crystal, space group, method, remark, net magnetization [Bohr magnetons per atom]
CsCu3O2, "P-3m1, No. 164", r²SCAN, -, 0.00
BeIrSbSe2, "Pca2_1, No. 29", r2SCAN+rVV10, -, 0.00
AlGeBO5, "Pnnm, No. 58", r²SCAN, -, 0.00
Ti2AlC MAX phase, -, r²SCAN, -, 0.00
Sc3Pd, "Cmcm, No. 63", r²SCAN, the magnetic order is undecided, 0.39
Ga3Al6Sb5As4, C2, r2SCAN+rVV10, -, 0.00
CrNiAl2, "P4/mmm, No. 123", r²SCAN, -, 0.00
AcAs, Fm-3m, HSEsol, -, 0.00
BaLa2Nb2WO12, C2/c, r²SCAN, -, 0.00
Cs2Cd4ZnSnSe8, C2/c, r2SCAN+rVV10, -, 0.00
BeAl10O16, "R3m, No. 160", r²SCAN, -, 0.00
Cs3AgAu3, "Cmcm, No. 63", r2SCAN+rVV10, -, 0.00
CoRh3O6, "R3, No. 146", r²SCAN, the magnetic order is undecided, 0.00
Ba4SrZnW2O12, "R-3, No. 148", r2SCAN+U, -, 0.00
CaGa2AlON3, R3m, r²SCAN, -, 0.00
BaN4, "Pnma, No. 62", r²SCAN, -, 0.00